| Crystal | Case | Functional | Remark | IR intensity per cell from the dynamic dipole normal to the surface [km/mol] |
|---|---|---|---|---|
| SiO2(101) (α-cristobalite, 4.9 single silanols/nm²) | band of the rock of CH3 bonded to Si (mixed with the antisymmetric Si-C stretch of CH3 bonded to Si; motion of the slab's own bonds; the 3rd highest in wavenumber of 3 such; 2 modes per cell) at the reacting site before the step O-SiMe3* + SiH(NMe2)3 → O-SiH(NMe2)2* + SiMe3(NMe2) (earlier: SiMe3(NMe2) binds at O-H and loses NMe2 as HNMe2), simulation cell of 1.6 nm² | rev-vdW-DF2 | not checked against measurements; less sure, as it couples to atoms that were held | 0.2 |